We ran G0W0@ωB97X-D3(BJ)//ωB97X-D3(BJ) on gaseous Ta(CF3)Cl4 (name: tetrachloro(trifluoromethyl)tantalum) (remark: not checked against measurements) and found that its vertical ionization energy from occupied level 19 (counted from the HOMO, degenerate levels as one) is 25.2 eV, its vertical ionization energy from occupied level 20 (counted from the HOMO, degenerate levels as one) is 25.8 eV, its vertical ionization energy from occupied level 21 (counted from the HOMO, degenerate levels as one) is 37.9 eV and its vertical ionization energy from occupied level 22 (counted from the HOMO, degenerate levels as one) is 40.3 eV.